HSE06 gives amorphous Te$_{65}$Si$_{20}$Ge$_{15}$ (remark: a learned potential made the glass) a computed band gap excluding tail states of 1.57 eV. r²SCAN with HSE06's shift gives amorphous Sb$_{37}$Te$_{30}$Si$_{20}$Ge$_{13}$ (remark: a learned potential made the glass; this method failed a lab check: Tauc gap, between like materials) a computed Tauc bandgap E$_g$ of 0.460 eV.